First-principles data

Q: What does HSEsol give for defect chalcopyrite zinc gallium selenide?
A: The heat of formation is -0.77 eV/atom.

Q: What does LAK give for BrCdHgS (Cmmm)?
A: The heat of formation is -0.34 eV/atom.